formula & case & method & Si 3s share of the extra electron's orbital in the relaxed anion [%] & I 5p share of the extra electron's orbital in the relaxed anion [%] & Br 4p share of the extra electron's orbital in the relaxed anion [%] & Si 3p share of the extra electron's orbital in the relaxed anion [%] & F 2p share of the extra electron's orbital in the relaxed anion [%] & share of the extra electron's orbital in the relaxed anion that lies outside the free atoms' occupied shells [%] \\
\hline
gaseous SiF2BrI & name: bromodifluoroiodosilane & ωB97M-V//ωB97X-D3(BJ) & 29 & 27 & 18 & 16 & 4 & 5 \\